Computed values

formula; space group; system; functional; result
tetragonal diplatinum silicide; -; -; GGA-PBEsol; "average DOS within approximately ±0.2 eV of the Fermi level 0.250 states/eV per atom; mean Fermi speed 10.52 10⁵ m/s"
Nb2TiSiC4; #156; +3% [1-100]/[0001] shear strain; LAK; average DOS within approximately ±0.2 eV of the Fermi level 0.425 states/eV per atom
Zr2V2CN3; #6; -; r²SCAN; average DOS within approximately ±0.2 eV of the Fermi level 0.353 states/eV per atom
In2BNAs2; Cm; on the lattice of In2BNP2; r²SCAN+SOC; average DOS within approximately ±0.2 eV of the Fermi level 0.059 states/eV per atom
RuMo2Al; #40; -; OFR2; average DOS within approximately ±0.2 eV of the Fermi level 0.740 states/eV per atom
cubic Pt3Al; -; biaxial ε_∥ = +1.6%, (110) plane; r²SCAN; "average DOS within approximately ±0.2 eV of the Fermi level 0.665 states/eV per atom; mean Fermi speed 3.986 10⁵ m/s; energy difference ΔE with respect to the unstrained lattice 9.726 meV/atom; mean in-plane stress (negative in compression) 6.481 GPa"
Zn4S3Se; I4/mmm; -; r²SCAN+SOC; average DOS within approximately ±0.2 eV of the Fermi level 0.170 states/eV per atom
Mg3Cd; #221; -; HSE06; average DOS within approximately ±0.2 eV of the Fermi level 0.379 states/eV per atom
Ti2PdCu; #123; -; r²SCAN; "average DOS within approximately ±0.2 eV of the Fermi level 1.295 states/eV per atom; mean Fermi speed 2.541 10⁵ m/s"
TaAl; #11; -; r²SCAN+rVV10+SOC; "average DOS within approximately ±0.2 eV of the Fermi level 0.420 states/eV per atom; mean Fermi speed 4.476 10⁵ m/s"
CuPdAs; #216; -; SOGGA; "average DOS within approximately ±0.2 eV of the Fermi level 0.499 states/eV per atom; mean Fermi speed 7.847 10⁵ m/s"
HfTiAl6; #187; -; optB86b-vdW; average DOS within approximately ±0.2 eV of the Fermi level 0.568 states/eV per atom
Co2GaAl; #225; -; MGGAC; "average DOS within approximately ±0.2 eV of the Fermi level 0.438 states/eV per atom; mean Fermi speed 2.823 10⁵ m/s"
In2S; R-3m; -; LDA; average DOS within approximately ±0.2 eV of the Fermi level 0.330 states/eV per atom
NbPt6Ga; #123; -; LDA; average DOS within approximately ±0.2 eV of the Fermi level 0.336 states/eV per atom
KAgAlF6; #5; -; SOGGA; average DOS within approximately ±0.2 eV of the Fermi level 0.759 states/eV per atom